CaBi (C2/m, No. 12) by DFT (r2SCAN) -> magnetic moment per atom 0.00 μB per atom
cubic OsSi(100)/tetragonal SnO₂(100) stack by r2SCAN+rVV10 with HSE06 band edges -> valence band discontinuity ΔEv (positive if higher in OsSi) 3.03 eV, conduction band discontinuity ΔEc (positive if higher in OsSi) 0.974 eV